With r2SCAN+rVV10, we obtain for the ligand transfer F* + Ga(CH3)3 → CH3* + GaF(CH3)2, which hands CH3 to a top Sc atom (originally bonded to 5 F) on ScF3(100) at its fivefold site (1.62 nm² cell) a d(C–Sc) of the new bond in the product of 2.54 Å.